Calculated properties

| Compound | Symmetry | Case | Theory | Lowest q = 0 optical phonon frequency ν_opt (minus sign if imaginary) [cm⁻¹] |
|---|---|---|---|---|
| monoclinic Hf2MnS4 | No. 12 | - | SevenNet-l3i5 (machine-learned potential) | 73.10 |
| hexagonal ZnWN2 | No. 194 | - | DFT-PBEsol | 49.76 |
| rhombohedral TlGaSeTe | No. 160 | - | PET-OMAD-S+D3(BJ) (machine-learned potential) | 18.94 |
| monoclinic Ca3MoO6 | No. 12 | - | PET-OMAD-S (machine-learned potential) | -55.83 |
| monoclinic Cd5HgS3Te3 | No. 8 | - | Stillinger-Weber (force field) | 48.75 |
| cubic TiMnIrSn | No. 216 | - | DFT-PBEsol | 194.2 |
| cubic YbB12 | No. 225 | - | PET-OMat-S (machine-learned potential) | 155.4 |
| orthorhombic Hf4Zr2CoBi2 | No. 38 | - | DFT-PBEsol | 68.09 |
| cubic LiLuNiSi | No. 216 | - | MACE-MPA-0 (machine-learned potential) | 170.2 |
| Ag2Hg2TiS4 | I-42m | - | PET-OMat-S (machine-learned potential) | -55.24 |
| monoclinic Li6Sr4TaNbN8 | No. 5 | - | PET-MAD-S 1.6 (machine-learned potential) | 56.77 |
| trigonal TaNbPt4 | No. 164 | - | DFT-PBEsol | -94.31 |
| orthorhombic Cd8SeTe7 | No. 25 | - | PET-OMat-S+D3(BJ) (machine-learned potential) | 20.37 |
| tetragonal HfSiSe | No. 129 | +2% (100) biaxial strain, out-of-plane dimension fixed | DFT-PBEsol | 89.45 |
| tetragonal In2BiTe | No. 123 | - | HISS | 17.02 |
| tetragonal Au2AlBSe4 | No. 82 | - | PET-OMAD-S+D3(BJ) (machine-learned potential) | -29.69 |